{"compound": "the reaction Co(PF2)* → Co* + PF2* on Al/Co-terminated CoAl(110)", "method": "harmonic transition-state theory on r²SCAN+rVV10//rev-vdW-DF2", "remark": "the same calculation in rev-vdW-DF2 missed its lab check on barriers; the energy of spin polarization is rev-vdW-DF2's; may be too high, as its change with spin is borrowed; the slab's lower magnetic state isn't used", "log10 of the forward rate constant in s⁻¹ (200 °C)": 10.0, "log10 of the forward rate constant in s⁻¹ (300 °C)": 10.5, "log10 of the forward rate constant in s⁻¹ (400 °C)": 10.8}